Pt₂AgZn [P4/mmm], at 6 GPa by vdW-DF2 (remark: without LO-TO splitting) => highest-frequency Γ mode without LO–TO splitting 205 cm⁻¹
Zr₂Al [I4/mcm], +4.5% uniaxial strain along [100], other dimensions held by EAM (force field) => energy relative to the unstrained structure 12.06 meV atom⁻¹, σ_uniaxial (tensile > 0) 3.751 GPa